Q: What does PBEsol ΔSCF on r²SCAN geometries give for a Sb–Al defect pair (SbSi–AlSi) in elemental silicon-I (charge 0, atom: Sb with 3 Si at 2.54 to 2.55 Å and 1 Al at 2.61 Å, part of the defect) (remark: such values missed their lab check, which had only other elements; one k-point can split like atoms by about 0.3 eV)?
A: The Sb 3d core-level binding energy shift relative to substitutional Sb on the Si site in charge state +1 is -0.61 eV.